First-principles data

Q: What does DFT-r2SCAN give for B on Mg's site next to a vacancy of O in MgO [Fm-3m] (charge +3) (remark: such values missed their lab check)?
A: The average change in oxygen 1s binding energy from its perfect-crystal value for 2 atoms 1.7 Å from the defect center (initial-state approximation) is 3.05 eV, the initial-state O 1s core-level binding energy shift relative to the pristine crystal, averaged over 2 atoms at 2.6 Å from the defect center (lower value of 2 inequivalent site types at that distance) is 0.41 eV, the initial-state O 1s core-level binding energy shift relative to the pristine crystal for an atom 2.6 Å from the defect center (higher value of 2 inequivalent site types at that distance) is 2.87 eV, the O 1s XPS binding energy shift from the pristine host (initial-state approximation, one atom 2.8 Å away from the defect center) is 1.49 eV, the O 1s XPS binding energy shift from the pristine host (initial-state approximation, one atom 3.2 Å away from the defect center) is 1.32 eV and the O 1s XPS binding energy shift from the pristine host (initial-state approximation, one atom 3.9 Å away from the defect center) is 1.20 eV.

Q: What does DFT-HSE06 give for Sc on Ta's site in ferroelectric LiTaO3 [R3c] (remark: this charge state isn't settled)?
A: The distance between Sc and its nearest neighbor O in the +4 charge state is 1.90 Å, the Sc off-site displacement, q = +4 is 0.47 Å, the distance between Sc and its nearest neighbor O in the +3 charge state is 1.88 Å, the Sc off-site displacement, q = +3 is 0.77 Å, the distance between Sc and its nearest neighbor O in the +1 charge state is 1.94 Å and the Sc off-site displacement, q = +1 is 0.50 Å.

Task: estimate the DFT-r2SCAN result for a Ga atom (bonded to 4 O; to 5 O without the defect; 2.11 Å from the defect) at an O vacancy (charge +2; the missing O was bonded to 2 In and 1 Ga; nearest metals Ga at 2.1 Å, In at 2.2 Å, In at 2.3 Å, In at 3.2 Å and Zn at 3.3 Å) in amorphous In-Ga-Zn-O (In:Ga:Zn = 3:1:1) (remark: not checked against measurements; a learned potential made the glass; includes a lasting rearrangement of the glass; without the cell's charged background, about 0.2 eV higher per unit of positive charge; with the core hole its sign may differ).
Answer: initial-state Ga 1s core-level binding energy shift relative to the Ga average in the defect-free film -0.03 eV and initial-state ΔBE(Ga 1s) vs. the same atom without the defect 0.07 eV

Task: estimate the LAK with a full core hole on r²SCAN geometries result for an O atom (neighbours Ga at 1.88 Å (which has 4 O), In at 2.13 Å (5 O), In at 2.23 Å (5 O), In at 2.53 Å (6 O); 1.82 Å from the defect) at an O vacancy (charge +2; the missing O was bonded to 1 In and 2 Ga; nearest metals Ga at 2.1 Å, Ga at 2.2 Å, In at 2.3 Å, Ga at 3.2 Å and In at 3.5 Å) in amorphous indium gallium oxide with an atomic In:Ga ratio of 2:1 (1 eV broadening, energy scale calibrated to ZnO's measured peak) (remark: such values missed their lab check; a learned potential made the glass).
Answer: oxygen K-edge XAS onset (0.25 Mb cross-section threshold) 531.95 eV, centroid energy of the O K-edge absorption spectrum between 528 and 548 eV 538.26 eV, photon energy of the 1st of 3 absorption maxima at the oxygen K edge 533.8 eV, O K-edge photoabsorption peak location (no. 2 of 3) 537.8 eV and O K-edge absorption peak energy (3rd of 3 peaks) 542.5 eV

Task: estimate the PBEsol on HSE06 geometries result for Tc on the Zr site (TcZr) in monoclinic zirconium dioxide [P2_1/c] (charge -3, spin 1, about C1 symmetry, nucleus: Zr with 7 O at 2.05 to 2.29 Å, 3.19 Å from the atom with the most spin) (remark: this charge is never the stable one; the ground state is unsure).
Answer: Voronoi spin population of the atom 0.008 electrons

Task: estimate the DFT-r2SCAN result for a Zn atom (bonded to 4 O at 1.95 to 1.99 Å) in amorphous indium zinc oxide with an atomic In:Zn ratio of 1:1 (defect-free, quenched sample 5) (remark: such values missed their lab check; a learned potential made the glass).
Answer: ⁶⁷Zn quadrupole coupling C_Q (eQV_zz/h) 12.2 MHz and quadrupole asymmetry parameter η 0.63

Q: What does rev-vdW-DF2 give for gaseous Zr(C11H19O4)2(NMe2)2 (C11H19O4 has SMILES CC(C)(C)OC(=O)C=C([O-])OC(C)(C)C) (from the crystal with space group P-1, 4 formula units per primitive cell, hypothetical packing copied from the Ti analogue)?
A: The permanent electric dipole moment (μ) is 0.62 D, the mean Zr-O bond length is 2.175 Å and the mean Zr-N bond length is 2.081 Å.

Task: estimate the DFT-HSE06 result for interstitial O near the interface of amorphous HfO2 on amorphous InGaZnO4 (0.7 Å into the amorphous InGaZnO4 from interface 2, bonded to 1 Hf + 1 In + 1 O at charge +1, bonded to 2 Hf + 1 In at charge -2, Fermi level at the VBM of amorphous InGaZnO4, against O2 molecules) (remark: one site in one model; the defect moves or rebonds away from this site; not checked against measurements).
Answer: formation energy of the -2 charge state 5.36 eV

Task: estimate the DFT-PBEsol result for diffusion of the pair of substitutional S and a vacancy on Ni sites along the (101) twin boundary in MnP-type NiSi (remark: not checked against measurements).
Answer: energy of the defect at the boundary minus that of the same defect in bulk NiSi -1.66 eV

Q: What does DFT-r2SCAN give for In on the P site (InP) in zinc-blende indium phosphide (net spin 1 μB at charge -1 and 0 μB at charge -2) (remark: one charge would lose its carrier to a band; this method missed its lab check)?
A: The (2-/-) defect level above the top of the valence band is 1.07 eV and the (2-/-) defect level below the bottom of the conduction band is -0.04 eV.

Q: What does optB88-vdW//rev-vdW-DF2 give for the deposition of Ni(s) from NiCl2(g) and 2/3 NH3(g), releasing 1/3 N2(g) and 2 HCl(g) (remark: this method missed its lab check, putting depositions too far uphill)?
A: The ZPE-uncorrected reaction energy (electronic energies only) is -0.75 eV, the Δ_rG at 200 °C, p_i = 1 bar for every gas is -1.18 eV, the Δ_rG at 300 °C, p_i = 1 bar for every gas is -1.23 eV and the Δ_rG at 400 °C, p_i = 1 bar for every gas is -1.29 eV.

Q: What does ωB97M-V/C-PCM//B3LYP-D4 give for the aqueous cleavage of the Si-O bond of Si(OSiH3)3-OH (a cluster model of SiO2) by HO2⁻ (keeping its O-O bond) (3 further explicit waters, etchant at 1 mol/L, associative path) (remark: this method missed its lab check)?
A: The Gibbs free energy of the first transition state (Si-O bond formation) relative to the separated reactants at 25 °C is 20.1 kJ mol⁻¹, the free-energy difference at 25 °C (first intermediate, an adduct, minus separated reactants) is -5.1 kJ mol⁻¹, the Gibbs free energy of the second transition state (H transfer) relative to the separated reactants at 25 °C is 39.8 kJ mol⁻¹, the G(INT2, adduct) − G(separated reactants) at 25 °C is 37.8 kJ mol⁻¹ and the G(TS3, Si-O breaking) − ΣG(isolated reactants) at 25 °C is 50.5 kJ mol⁻¹.

Task: estimate the harmonic transition-state theory on r²SCAN+rVV10//rev-vdW-DF2 result for the reaction O2* → 2 O* on Ru(0001) precovered with 5.9 CO per nm² (1.02 nm² cell) (remark: the same calculation in rev-vdW-DF2 missed its lab check on clean surfaces' barriers; any barrier to entering the layer is left out; no saddle, as the path falls straight to the products).
Answer: log10(reaction probability per collision from the gas) at 300 °C, site blocking by the layer ignored 0.0

Q: What does DFT-PBEsol give for atomic hydrogen adsorbed on the (111) surface of Al (aluminum) [Fm-3m] (unreconstructed, with the B step (close-packed, with a triangular microfacet), on the vicinal (332) surface with terraces 13.1 Å wide, one H per 8.5 Å of step, with H in the terrace's middle, in an hcp hollow, bonded to 3 Al of the terrace) (remark: not checked against measurements)?
A: The relative energy ΔE with respect to the most favorable terrace site is 0.16 eV.

Task: estimate the rev-vdW-DF2//r²SCAN+rVV10 result for the etch step (*Ge)(*GeH)GeCl2 + Cl(g) → Ge-Cl-Ge, with the radical bridging the two atoms whose bond has parted (Cl• breaking the Ge-Ge chain bond; once the site has reacted with 1 HCl) on Ge(110) terminated with one H per outermost Ge atom (1.36 nm² cell) (remark: not checked against measurements; other bonds change too; without the halogen atom's spin-orbit coupling).
Answer: reaction energy with the separated reactants as the zero of energy -2.51 eV

Task: estimate the DD-r²SCAN result for the complex formed by C on the Si site and N on the C site (CSi–NC) in 3C-silicon carbide [F-43m] (in its lowest form at each charge) (remark: not checked against measurements).
Answer: relaxation volume ΔV_rel of the 0 charge state -7.6 Å3, formation energy sensitivity to equibiaxial tensile strain in the (001) plane for the defect with charge 0, ∂E_form/∂ε 150 meV/%, strain sensitivity of the defect formation energy under [110] uniaxial tensile stress, signed minimum over orientations (q = 0) -9 meV/% and rate of change of the formation energy with uniaxial-stress tensile strain along [110], q = 0, highest value over orientations 169 meV/%